First-principles data

When a tetragonal Tl$_4$SiO$_4$(110) slab (I$\bar{4}$) is calculated with r2SCAN, the ionization potential (same functional as the slab calculation) is 5.11 eV and the electron affinity calculated with the slab's functional is 2.58 eV.
We ran r²SCAN+rVV10 on a monoclinic NbOCl$_3$(20$\bar{1}$) slab (C2/c) (remark: may be polar) and found that its surface energy γ is 0.2 J m-2.
When Si: silicon with 2 O added, structure c92d69 is calculated with r2SCAN, the energy change from the start is -0.52 eV.
When interstitial H in Ag3InF6 (P21/c) is calculated with r²SCAN, against HSE06's band edges, the depth of the defect's deepest level from the nearer band edge is 0.32 eV, the donor CTL below the CB minimum is 0.32 eV and the acceptor transition level relative to the valence band maximum is 2.42 eV.
When the H$_{\mathrm{i}}$ defect in orthorhombic AgTe$_3$I (Pmna) is calculated with r²SCAN+rVV10, against HSE06's band edges, the donor CTL below the CB minimum is 0.97 eV, the H$_i$ acceptor level above the VBM is 1.13 eV and the depth of the defect's deepest level from the nearer band edge is 0.58 eV.
We ran r²SCAN+rVV10 on triclinic PdSb$_2$F$_{14}$ (P$\bar{1}$) and found that its mass per unit volume is 4.08 g/cc, its formation energy with respect to competing phases is 58 meV/atom and its E$_{coh}$ is 3.39 eV per atom.
We ran r2SCAN on monoclinic PtB$_2$S$_2$ (P2$_1$/c) and found that its volume is 13 Å^3/atom.
We ran G0W0 from r²SCAN on monoclinic MgIn$_2$O$_2$Cl$_4$ (C2/m) (start: r²SCAN) and found that its minimum direct gap from r²SCAN-based G₀W₀ is 5.60 eV and its difference between the direct and fundamental band gaps (G0W0 from r2SCAN) is 0.03 eV.